Computed values

According to GGA-PBEsol, RaSr<sub>2</sub>F<sub>6</sub> in I4/mmm, no. 139 has a lowest zone-center optical phonon frequency (negative if imaginary) of 70.09 cm-1.
At the SevenNet-0 (machine-learned potential) level, La<sub>5</sub>YAg<sub>4</sub> in P4/mmm, no. 123 shows a lowest zone-center optical phonon frequency (negative if imaginary) of 16.06 cm-1.
According to GGA-PBEsol, Y<sub>5</sub>P<sub>4</sub>S in I4/m, no. 87 has a lowest zone-center optical phonon frequency (negative if imaginary) of 122.7 cm-1.
At the GGA-PBEsol level, Ru2Ir3Zn in P4/mmm shows a lowest zone-center optical phonon frequency (negative if imaginary) of 76.60 cm-1.
According to PET-OMat-S (machine-learned potential), MgScHfFe in P4mm, no. 99 has a lowest zone-center optical phonon frequency (negative if imaginary) of 89.35 cm-1.
At the SevenNet-0 (machine-learned potential) level, Ca<sub>8</sub>Y in I4/mmm, no. 139 shows a lowest zone-center optical phonon frequency (negative if imaginary) of 75.56 cm-1.
According to GGA-PBEsol, Ti<sub>4</sub>VGe<sub>3</sub> in I4/mcm, no. 140 has a lowest zone-center optical phonon frequency (negative if imaginary) of 112.0 cm-1.
At the GGA-PBEsol level, SrLaGe<sub>4</sub> in I-4m2, no. 119 shows a lowest zone-center optical phonon frequency (negative if imaginary) of 39.91 cm-1.